First-principles data

compound  space group  functional  modulus of rigidity [GPa]  E [GPa]
Ag2MnGaSe4  I-4, tetragonal  r²SCAN+rVV10  10  28
ZrNbRu2  Fm-3m, cubic  r2SCAN  56  155